Simulation summary

| Formula | Space group | Case | Theory | Ionization potential (IP) [eV] |
|---|---|---|---|---|
| ferroelectric LiNbO3 | R3c | (11-20) surface, 7.7 Å film | HSE06@PBE | 8.34 |